Ta<sub>4</sub>AuSiC<sub>2</sub> [#187], neutral vacancy on the C sublattice, 32-site supercell, all Δμ = 0 relative to the elemental phases
functional: PBEsol
E<sub>form</sub>: 2.42 eV

Hf<sub>3</sub>AuCu<sub>2</sub>Zn<sub>3</sub> [#157], neutral vacancy on the Zn sublattice, 27-site supercell, all Δμ = 0 relative to the elemental phases
functional: PET-OMat-S (machine-learned potential)
E<sub>form</sub>: 1.62 eV

YGaAl6N8 [P-42m], neutral N vacancy (next to 3 Al and 1 Y), 32-atom cell, from the pure elements
functional: r²SCAN
E<sub>form</sub>: 4.81 eV

Ti<sub>4</sub>GaC<sub>2</sub> [#63], neutral vacancy on the Ti sublattice (14-fold site), 42-site supercell, all Δμ = 0 relative to the elemental phases
functional: r²SCAN
E<sub>form</sub>: 3.93 eV

Hf6CuZn5 [C2/m], neutral Zn vacancy (site 3 of 3), 24-atom cell, from the pure elements
functional: LDA
remark: doubtful: it includes the strain energy of another functional's geometry
E<sub>form</sub>: 2.13 eV

Mg4In4Sn [I4/mmm], neutral Sn interstitial, 27-atom cell, from the pure elements
functional: rMS-RPBEl
remark: doubtful: it includes the strain energy of another functional's geometry
E<sub>form</sub>: 2.48 eV

MnGa<sub>2</sub>S<sub>2</sub>Se<sub>2</sub> [#1], neutral native S interstitial, 35-site supercell, all Δμ = 0 relative to the elemental phases
functional: r²SCAN
E<sub>form</sub>: 1.56 eV

Mg4CdZnO6 [C2/m], neutral Zn vacancy, 48-atom cell, from the pure elements
functional: PBEsol
E<sub>form</sub>: 4.70 eV

Sn<sub>4</sub>PtSe<sub>10</sub> [#164], neutral vacancy on the Sn sublattice (site 2 of 2), 45-site supercell, all Δμ = 0 relative to the elemental phases
functional: r2SCAN+rVV10
remark: doubtful: the cell's symmetry or starting geometry may have kept it from a lower structure
E<sub>form</sub>: 5.45 eV

La<sub>3</sub>Y<sub>3</sub>ScSe<sub>8</sub> [#166], neutral antisite Sc on the Se sublattice (5-fold site), 30-site supercell, all Δμ = 0 relative to the elemental phases
functional: PET-OMat-S (machine-learned potential)
E<sub>form</sub>: 4.22 eV

LaNiRuGe2 [I-4m2], neutral La-on-Ru antisite, 25-atom cell, from the pure elements
functional: r²SCAN
E<sub>form</sub>: 2.08 eV

Sc<sub>3</sub>Pt<sub>2</sub>Zn<sub>9</sub> [#12], neutral vacancy on the Pt sublattice, 28-site supercell, all Δμ = 0 relative to the elemental phases
functional: HSE06
remark: doubtful: it includes the strain energy of another functional's geometry
E<sub>form</sub>: 3.08 eV

LaRh<sub>3</sub>Ga<sub>2</sub> [#191], neutral C interstitial, 36-site supercell, all Δμ = 0 relative to the elemental phases
functional: HSE06
remark: doubtful: it includes the strain energy of another functional's geometry
E<sub>form</sub>: 1.75 eV

Nb4IrPd3Si4 [Pm], neutral Pd-on-Nb antisite (site 2 of 4), 24-atom cell, from the pure elements
functional: r2SCAN+SOC
remark: doubtful: it includes the strain energy of another functional's geometry
E<sub>form</sub>: 0.98 eV

Co<sub>4</sub>Al<sub>3</sub>Ge [#47], neutral vacancy on the Co sublattice (next to 6 Al, 6 Co and 2 Ge), 32-site supercell, all Δμ = 0 relative to the elemental phases
functional: r²SCAN
remark: doubtful
E<sub>form</sub>: 0.70 eV

Y2GeCl2, neutral Y vacancy in a sheet, 45-atom cell, from the pure elements
functional: PBEsol
E<sub>form</sub>: 4.24 eV

NiAgAl<sub>3</sub> [#156], neutral vacancy on the Ag sublattice, 45-site supercell, all Δμ = 0 relative to the elemental phases
functional: MACE-MPA-0 (machine-learned potential)
E<sub>form</sub>: 0.48 eV

ZrNbSb [#62], neutral vacancy on the Sb sublattice, 24-site supercell, all Δμ = 0 relative to the elemental phases
functional: r²SCAN
E<sub>form</sub>: 4.16 eV

CoAgCu<sub>3</sub> [#160], neutral vacancy on the Co sublattice, 35-site supercell, all Δμ = 0 relative to the elemental phases
functional: PET-OMat-S (machine-learned potential)
E<sub>form</sub>: 1.25 eV

Ga<sub>8</sub>PAs<sub>6</sub>Sb [#6], neutral vacancy on the As sublattice (site 1 of 6), 32-site supercell, all Δμ = 0 relative to the elemental phases
functional: PET-OMat-S (machine-learned potential)
E<sub>form</sub>: 2.70 eV

HfZr<sub>2</sub>TiSi<sub>8</sub> [#38], neutral antisite Hf on the Zr sublattice, 36-site supercell, all Δμ = 0 relative to the elemental phases
functional: HSE06
remark: doubtful: it includes the strain energy of another functional's geometry
E<sub>form</sub>: 0.36 eV

NbRu<sub>3</sub>Si<sub>2</sub> [#123], neutral antisite Nb on the Ru sublattice (13-fold site), 24-site supercell, all Δμ = 0 relative to the elemental phases
functional: r²SCAN
E<sub>form</sub>: 1.49 eV

ZrPd<sub>4</sub>Zn<sub>5</sub> [#123], neutral vacancy on the Pd sublattice (next to 5 Pd, 8 Zn and 1 Zr), 40-site supercell, all Δμ = 0 relative to the elemental phases
functional: PET-MAD-S 1.6 (machine-learned potential)
E<sub>form</sub>: 1.39 eV

Mg<sub>3</sub>Pb<sub>4</sub>S<sub>7</sub> [#166], neutral vacancy on the S sublattice (site 2 of 4), 42-site supercell, all Δμ = 0 relative to the elemental phases
functional: LDA
remark: doubtful: it includes the strain energy of another functional's geometry
E<sub>form</sub>: 2.16 eV

Cu4Al3 [R-3], neutral Al vacancy, 28-atom cell, Cu-rich
functional: LDA
remark: doubtful: it includes the strain energy of another functional's geometry
E<sub>form</sub>: 0.81 eV

ordered Si<sub>0.5</sub>Ge<sub>0.25</sub>Sn<sub>0.25</sub> [#25], neutral antisite Sn on the Si sublattice (site 2 of 4), 32-site supercell, all Δμ = 0 relative to the elemental phases
functional: PET-MAD-S 1.6 (machine-learned potential)
E<sub>form</sub>: 0.17 eV

Ta2MoCo9 [P-3m1], neutral Co vacancy (next to 8 Co, 1 Mo and 3 Ta), 36-atom cell, from the pure elements
functional: HSE06
remark: doubtful: it includes the strain energy of another functional's geometry
E<sub>form</sub>: 1.44 eV

Sc<sub>3</sub>Zr<sub>3</sub>MnAs<sub>2</sub> [#157], neutral antisite Mn on the As sublattice, 27-site supercell, all Δμ = 0 relative to the elemental phases
functional: PET-OMat-S (machine-learned potential)
E<sub>form</sub>: 3.35 eV

Ni<sub>5</sub>Cu<sub>2</sub>Ga [#139], neutral vacancy on the Ni sublattice (next to 4 Ga and 8 Ni), 32-site supercell, all Δμ = 0 relative to the elemental phases
functional: r2SCAN+rVV10
remark: doubtful: it includes the strain energy of another functional's geometry
E<sub>form</sub>: 1.47 eV

VPd<sub>5</sub>Au<sub>2</sub> [#139], neutral vacancy on the vanadium sublattice, 32-site supercell, all Δμ = 0 relative to the elemental phases
functional: PBEsol
remark: doubtful: it relaxed to a cell whose proportions differ from the given one's by over 8%
E<sub>form</sub>: 2.27 eV

Ti<sub>5</sub>ZnAl<sub>4</sub> [#123], neutral vacancy on the Ti sublattice (site 1 of 3), 40-site supercell, all Δμ = 0 relative to the elemental phases
functional: OFR2
remark: doubtful: it includes the strain energy of another functional's geometry
E<sub>form</sub>: 1.88 eV

CaY<sub>6</sub>Se<sub>8</sub> [#225], neutral vacancy on the Y sublattice, 60-site supercell, all Δμ = 0 relative to the elemental phases
functional: SG4
remark: doubtful: it includes the strain energy of another functional's geometry
E<sub>form</sub>: 1.57 eV